ReSeTe (F-43m), (110) surface, 9.0 Å film by r2SCAN => work function φ 5.00 eV
ScZr₉In₂ (P4/mmm, #123), Sn_In, 1 of 4 replaced by LDA => electronic density of states near the Fermi level (within about 0.4 eV) 1.216 states/eV per atom
Hf₂RuAu₆ (C2/m, #12) by PBEsol => Debye temperature (elastic) 231.6 K
CoC₄N₂H₄Cl₂, As_C in a sheet, 1 of 8 replaced by HSE06 (remark: doubtful: the cell isn't fully relaxed) => calculated largest Eg near the Fermi energy 1.376 eV, calculated highest occupied to lowest unoccupied eigenvalue gap 1.376 eV, total magnetic moment per cell 3 Bohr magnetons, maximum local spin moment 2.549 Bohr magnetons
Ge₂BiSbTe₆ (Cm, #8) by r2SCAN (remark: doubtful: it includes the strain energy of another functional's geometry) => energy of mixing ΔE_mix (reference states: GeBiTe₃ and GeSbTe₃, both in space group C2/m) 1.420 meV/atom
Ba2CaRuO6 (Fm-3m) by PBEsol (remark: not the ground state) => electronic density of states near the Fermi level (within about 0.2 eV) 0.518 states/eV per atom, spin polarisation of the electronic states near the Fermi level 78.75 %, shear modulus (VRH average) 60.23 GPa, Young's modulus (Voigt–Reuss–Hill average) 155.2 GPa, C11 237.3 GPa, C12 64.26 GPa
Ti₄Mo₃, (10-11) film, film thickness ~11 Å, {433}-oriented with respect to the parent cubic axes by PBEsol => electronic density of states near the Fermi level (within about 0.2 eV) 1.541 states/eV per atom
NbVMo₂B₄ (Amm2, #38), (010) slab, 7.9 Å thick by r2SCAN => electronic density of states near the Fermi level (within about 0.2 eV) 0.707 states/eV per atom
Sc₅GeS₅ (C2/m, #12) by PET-OMat-S (machine-learned potential) (remark: without LO-TO splitting) => highest phonon wavenumber at q = 0 (without LO–TO splitting) 303 cm^-1
ordered Ba₀.₅Ca₀.₅S (P6₃/mmc, #194), (11-20) slab, 8.3 Å thick by r²SCAN+rVV10+SOC => calculated VBM–CBM gap 2.63 eV
CoAu₂CuSn₄ (P3m1, #156), neutral Cu_Au (next to 1 Au, 1 Cu and 6 Sn), 32-atom host supercell by r2SCAN => average outward breathing displacement of the defect's nearest neighbours -0.088 Å, largest host-atom relaxation distance 0.117 Å
GaAl3Sb4 (I-42m) by PBEsol => calculated largest Eg near the Fermi energy 0.771 eV, calculated highest occupied to lowest unoccupied eigenvalue gap 0.771 eV